delafossite InCuO2 was studied in r²SCAN+rVV10, where its crystal density equals 6.45 g/cm3, its E_compound − E_competing phases equals 34 meV per atom and its atomization energy per atom equals 4.46 eV per atom.